Computed values

HSE06 + Boltzmann transport with a constant mean free path predicts that CaNi2Si2 (I4/mmm, tetragonal) (crystal structure from r2SCAN) (remark: the same calculation in r2SCAN missed its lab check) has an apparent carrier density 1/(e·abs(⟨R_H⟩)) at 295 K of 13.9 ×10²² cm⁻³ and a Hall mobility per nm of mean free path at 295 K of 0.479 cm² V⁻¹ s⁻¹.